compound, space group, case, functional, remark, result, experiment
intermetallic BaPd₅, P6/mmm, -, LDA, -, theoretical band gap 0.00 eV, -
FeSi-type ruthenium monosilicide, -, -, PBE, -, density 8.088 g/cm³; mean distance to the nearest neighbour 2.393 Å; lattice constant a 4.734 Å; mean distance from the Ru site to its 7 nearest neighbours 2.544 Å, "density = 8.25 g/cm³ (FeSi type), a = 4.703 Å (FeSi type)"
ScGa₂AlO₆ (scandium gallium aluminum oxide), R3, -, r2SCAN, -, electron effective mass 0.40 m_e, -
ordered PtS₀.₅Te₀.₅, -, "nanosheet, uniaxial strain εxx = +1%, x ∥ shortest lattice vector", LDA, doubtful, work function 4.81 eV, -
PdCo₂Si₆ (palladium cobalt silicide), P3̄m1, -, LDA, -, density of states within about 0.2 eV of the Fermi level 0.250 states/eV per atom, -
AlB2-type NbB2, P6/mmm, -, PBEsol, -, "resistivity times mean free path, ρλ (mean over directions) 6.040 10⁻¹⁶ Ω m²; resistivity times mean free path, ρλ (in the basal plane) 6.195 10⁻¹⁶ Ω m²; resistivity times mean free path, ρλ (along c) 5.753 10⁻¹⁶ Ω m²; Poisson's ratio (Hill average) 0.204; longitudinal speed of sound in a polycrystal 9.281 km/s; transverse speed of sound in a polycrystal 5.660 km/s", -
ordered In₀.₄Ga₀.₆P, R3m, -, PBEsol, -, lattice constant a 3.966 Å; lattice constant c 48.83 Å; density 4.446 g/cm³; mean distance to the nearest neighbour 2.399 Å, -
Mg₃Sb (magnesium antimonide), Pm3̄m, -, r2SCAN, doubtful, mean Fermi velocity 8.719 10⁵ m/s, -
Na₂H₃CO₄F, P2₁/m, +1% (010) biaxial strain, SevenNet-0 (machine-learned potential), -, "energy relative to the unstrained cell 0.599 meV/atom; mean in-plane stress, positive in tension 0.877 GPa", -
Sn2GeSi, P3m1, +2% uniaxial strain along [0001], PBE, -, mean transverse strain -0.595 %, -
Ge₂Cr₂O₅, P3̄m1, -, LDA, doubtful: it includes the strain energy of another functional's geometry, formation energy -1.61 eV/atom, -
In6Te2Se3S, Cm, -, PBE+D3(BJ), -, hole mass (harmonic mean over directions) 0.128 m_e, -
CdHg₃Se₂Te₂, Pm, -1.2% (001) biaxial strain, MACE-MPA-0 (machine-learned potential), -, volume 33.4 Å³/atom, -
ordered Zn₀.₂Hg₀.₈S, I4̄m2, -, r2SCAN, -, shear modulus (Hill average) 17.25 GPa; Young's modulus (Hill average) 47.37 GPa; elastic constant C11 90.19 GPa; elastic constant C12 38.23 GPa; elastic constant C13 56.18 GPa, -
ordered In₀.₅Ga₀.₅S, -, "nanosheet, biaxial in-plane strain ε = -1.5%", CHGNet 0.3.0 (machine-learned potential), -, "energy relative to the unstrained cell 1.575 meV/atom; mean in-plane stress, positive in tension -0.513 N/m", -
tin ditelluride, -, nanosheet, MS2, -, work function 5.24 eV, -
intermetallic MnFeNi₆, P4/mmm, +1.6% (001) biaxial strain, PBEsol, -, density of states within about 0.2 eV of the Fermi level 0.744 states/eV per atom; spin polarisation near the Fermi level -39.80 %; largest spin moment on one atom 3.230 μB, -
Ni3In3Sb2, Pmm2, -, PBEsol, -, theoretical band gap 0.00 eV, -
LaLuAl₂O₆ (lanthanum lutetium aluminum oxide), I4̄2m, "(001)-plane biaxial strain: +2%, cell clamped out of plane", SevenNet-l3i5 (machine-learned potential), -, "energy relative to the unstrained cell 10.04 meV/atom; mean in-plane stress, positive in tension 7.274 GPa", -
ordered Zr₀.₇₅Ti₀.₂₅Fe₂, R3m, -, PBE, -, "theoretical gap between filled and empty bands at the mesh's k-points, which can be wider than the band gap (0 if under 0.1 eV) 0.00 eV", -
intermetallic In₁₀GaSn, C2, -, PBE, -, lattice constant a 11.54 Å; lattice constant b 5.754 Å; lattice constant c 10.24 Å; density 6.849 g/cm³; mean distance to the nearest neighbour 3.309 Å; β of the conventional cell 107.6 °, -
GaAlAsSb, P3m1, external pressure of 1 GPa, HSE06@PBE, -, theoretical band gap 0.92 eV, -
Sr₂OCl₂, Cmmm, external pressure of 1.5 GPa, revPBE, -, electron effective mass 0.68 m_e, -
MgZnHf₂O₆ (magnesium zinc hafnium oxide), R3, -0.8% (0001) biaxial strain, HSE06@PBE, -, theoretical smallest direct gap 6.534 eV, -
Ba2SrZrTi2O9, Cmmm, -, MACE-MPA-0 (machine-learned potential), -, volume 13.6 Å³/atom, -
ordered PbSe₀.₅Te₀.₅, Pm, -, MS2, -, volume 31.0 Å³/atom, -
intermetallic PtInAl, F4̄3m, -, PET-OMat-S (machine-learned potential), -, formation energy -0.60 eV/atom, -
delta′-niobium(III) nitride, -, -0.8% (0001) biaxial strain, PBE, -, strain normal to the (0001) plane 0.402 %, -
ilmenite-type ZnSnO3, R-3, -, GLLB-SC, doubtful, hole mass (harmonic mean over directions) 3.581 m_e, -
C₃GeSi₆, R3m, -, PBEsol, -, density of states within about 0.2 eV of the Fermi level 0.178 states/eV per atom, -
ordered AlP₀.₅As₀.₅, R3m, uniaxial [0001] strain of +0.5%, MS2, -, theoretical band gap 1.73 eV, -
intermetallic MnCoNi₆, P4/mmm, uniaxial [001] strain of +2%, PBEsol, -, magnetic moment 1.08 μB/atom, -